Computed values

With vdW-DF2, we obtain for Ru2NiCu5 (space group P3m1) a mean density of states in a window of roughly ±0.2 eV centred on EF of 0.812 states/eV per atom.

Calculations on Hf3Ti2In (space group Cmmm) with SOGGA yield a mean density of states in a window of roughly ±0.2 eV centred on EF of 1.214 states/eV per atom.

Calculations on the (010) face of ZrCoSi (space group P21/m) (5.7 Å thick film) with r2SCAN yield a mean density of states in a window of roughly ±0.2 eV centred on EF of 0.822 states/eV per atom.

Calculations on the (100) face of Hf3Si2 (space group P4/mbm) (17.4 Å thick film) with BEEF-vdW yield a mean density of states in a window of roughly ±0.2 eV centred on EF of 0.790 states/eV per atom.